Calculated properties

crystal  symmetry  system  theory  surface formation energy [J/m2]
Co3Al2Si3  P-1, triclinic  (010)-oriented surface, top layer Si, then Al  DFT (r2SCAN)  1.31
Ti5B6  Cmmm, orthorhombic  (021)-oriented surface, top layer half a layer of Ti, then Ti, Ti and B  DFT (r2SCAN)  3.82
CaNiSi2O6  C2/c, monoclinic  (110)-oriented surface, top layer O, then Ni  r2SCAN+U  1.07
HgCdSe2  I-42d, tetragonal  (101)-oriented surface, top layer half a layer of Se, then Hg, Se and Cd  r2SCAN+rVV10  0.47
chalcopyrite Ga2AsP  -  (110)-oriented surface, top layer Ga2AsP, then Ga2AsP  DFT (r2SCAN)  0.81
HoMgSn  I4/mmm  (101) surface, ending in half a plane of Mg over Ho  DFT (r2SCAN)  1.35
DyMoO4Cl  C2/m, monoclinic  (100)-oriented surface, top layer O, then Cl and Mo  DFT (r2SCAN)  0.52
stannite CZGeS  I-42m, tetragonal  (001)-oriented surface, top layer half a layer of Cu, then 2 S  DFT (r2SCAN)  0.49